Simulation summary

crystal  case  theory  remark  result
bare Cu(111)  reaction Ru(chd)(CO)3 → Ru(chd)(CO)2* + CO* (Ru(chd)(CO)3 = tricarbonyl(1,3-cyclohexadiene)ruthenium) at a full inhibitor layer of acetylacetone (enol) (bound by Hacac → C5H7O2* + ½ H2; 2.7 per nm²), 1.48 nm² cell  r2SCAN+rVV10  not checked against measurements; an unconfirmed saddle; the inhibitors move aside, over an unknown barrier  apparent activation energy relative to the separated reactants 0.26 eV; activation energy Ea referenced to the adsorbed state 0.62 eV; ΔETS = ETS(with inhibitor) − ETS(without inhibitor), best site on each surface 1.31 eV
a-SiO2 with a surface OH coverage of 4.1 per nm²  reaction O-H* + Ru(EtCp)2 → O-Ru(EtCp)* + EtCpH (Ru(EtCp)2 = bis(ethylcyclopentadienyl)ruthenium) at a full inhibitor layer of (dimethylamino)dimethyl(3,3,3-trifluoropropyl)silane (bound by SiMe2(C2H4CF3)(NMe2) + H* → SiC5H10F3* + C2H7N; 2.1 per nm²), less one molecule per cell,, 1.45 nm² of surface per supercell  optB88-vdW//r2SCAN+rVV10  not checked against measurements; from a constrained structure, not a true saddle; one patch of a glass that a learned potential made; the slab has a lower form  apparent activation energy relative to the separated reactants 0.95 eV; activation energy Ea referenced to the adsorbed state 2.42 eV